Computed values

## chalcopyrite AgGaSe2
r2SCAN+rVV10 results
elongation of the equilibrium shape: 1.15
flatness of the equilibrium shape: 1
share of the equilibrium shape on its main form of face: 38 %
mean surface energy of the equilibrium shape: 0.49 J/m²
formation energy of a 5 nm particle: -0.418 eV per atom
sphericity of the equilibrium shape: 0.928

## orthorhombic Nd2TcN3 [Immm, no. 71]
r2SCAN meta-GGA results
elongation of the equilibrium shape: 1.1
flatness of the equilibrium shape: 1.029
share of the equilibrium shape on its main form of face: 27 %
mean surface energy of the equilibrium shape: 1.40 J/m²

## tetragonal Be2GeSiAs4 [I-4, no. 82]
r2SCAN meta-GGA results
elongation of the equilibrium shape: 1.05
flatness of the equilibrium shape: 1
share of the equilibrium shape on its main form of face: 34 %
mean surface energy of the equilibrium shape: 1.02 J/m²
formation energy of a 5 nm particle: -0.117 eV per atom
sphericity of the equilibrium shape: 0.96

## ZnTe [F-43m]
r2SCAN+rVV10 results
elongation of the equilibrium shape: 1
flatness of the equilibrium shape: 1
share of the equilibrium shape on its main form of face: 98 %
mean surface energy of the equilibrium shape: 0.45 J/m²
formation energy of a 5 nm particle: -0.431 eV per atom
sphericity of the equilibrium shape: 0.911
experiment: surface energy = 0.56 J/m² ((110) face, fracture energy, fracture experiments)

## Zr2AlC MAX phase [P63/mmc]
r2SCAN meta-GGA results
elongation of the equilibrium shape: 1.15
flatness of the equilibrium shape: 1
share of the equilibrium shape on its main form of face: 42 %
mean surface energy of the equilibrium shape: 1.87 J/m²
formation energy of a 5 nm particle: -0.485 eV per atom
sphericity of the equilibrium shape: 0.94

## Ti3Cu3O [Fd-3m]
r2SCAN meta-GGA results
elongation of the equilibrium shape: 1
flatness of the equilibrium shape: 1
mean surface energy of the equilibrium shape: 1.969 J/m²
formation energy of a 5 nm particle: -0.726 eV per atom
sphericity of the equilibrium shape: 0.98

## rhombohedral Zr3N [R-3c, no. 167]
r2SCAN meta-GGA results
elongation of the equilibrium shape: 1.1
flatness of the equilibrium shape: 1
mean surface energy of the equilibrium shape: 1.92 J/m²
formation energy of a 5 nm particle: -0.750 eV per atom
sphericity of the equilibrium shape: 0.96

## Sc4SbTe3 [I4/mmm]
r2SCAN+rVV10 results
elongation of the equilibrium shape: 1
flatness of the equilibrium shape: 1.1
mean surface energy of the equilibrium shape: 0.60 J/m²
formation energy of a 5 nm particle: -1.128 eV per atom
sphericity of the equilibrium shape: 0.83

## monoclinic Zn3O(SO4)2 [P2_1/m, no. 11]
r2SCAN meta-GGA results
elongation of the equilibrium shape: 1
flatness of the equilibrium shape: 1.23
share of the equilibrium shape on its main form of face: 24 %
mean surface energy of the equilibrium shape: 0.59 J/m²
formation energy of a 5 nm particle: -1.510 eV per atom

## orthorhombic Cs2MnS2 [Ibam, no. 72]
r2SCAN+rVV10 results
elongation of the equilibrium shape: 1.78
flatness of the equilibrium shape: 1.132
share of the equilibrium shape on its main form of face: 39 %
mean surface energy of the equilibrium shape: 0.32 J/m²
formation energy of a 5 nm particle: -1.279 eV per atom
sphericity of the equilibrium shape: 0.87

## rhombohedral Bi3O3S [R-3, no. 148]
r2SCAN+rVV10 results
elongation of the equilibrium shape: 1.19
flatness of the equilibrium shape: 1
share of the equilibrium shape on its main form of face: 34 %
mean surface energy of the equilibrium shape: 0.381 J/m²
formation energy of a 5 nm particle: -0.919 eV per atom
sphericity of the equilibrium shape: 0.93

## Pt2Mo-type MoNi2 [Immm, no. 71]
r2SCAN meta-GGA results
elongation of the equilibrium shape: 1
flatness of the equilibrium shape: 1.09
share of the equilibrium shape on its main form of face: 35.8 %
mean surface energy of the equilibrium shape: 2.75 J/m²
formation energy of a 5 nm particle: 0.220 eV per atom
sphericity of the equilibrium shape: 0.95

## monoclinic MgTeO4 [P2_1/c, no. 14]
r2SCAN meta-GGA results
elongation of the equilibrium shape: 1.48
flatness of the equilibrium shape: 1.03
share of the equilibrium shape on its main form of face: 38 %
mean surface energy of the equilibrium shape: 1.289 J/m²
formation energy of a 5 nm particle: -1.657 eV per atom
sphericity of the equilibrium shape: 0.92

## Bi2(SeO4)(TeO3)2 [C2/c]
r2SCAN meta-GGA results
elongation of the equilibrium shape: 1.573
flatness of the equilibrium shape: 1.19
share of the equilibrium shape on its main form of face: 36 %
mean surface energy of the equilibrium shape: 0.35 J/m²
formation energy of a 5 nm particle: -1.071 eV per atom
sphericity of the equilibrium shape: 0.88

## orthorhombic BaMn2O3 [Immm, no. 71]
r2SCAN meta-GGA results
elongation of the equilibrium shape: 1.04
flatness of the equilibrium shape: 1.14
share of the equilibrium shape on its main form of face: 43 %
mean surface energy of the equilibrium shape: 0.86 J/m²
formation energy of a 5 nm particle: -2.149 eV per atom
sphericity of the equilibrium shape: 0.95

## orthorhombic Sc6SbS4 [Cmcm, no. 63]
r2SCAN+rVV10 results
elongation of the equilibrium shape: 1.2
flatness of the equilibrium shape: 1.057
share of the equilibrium shape on its main form of face: 56 %
mean surface energy of the equilibrium shape: 1.03 J/m²
formation energy of a 5 nm particle: -1.635 eV per atom
sphericity of the equilibrium shape: 0.88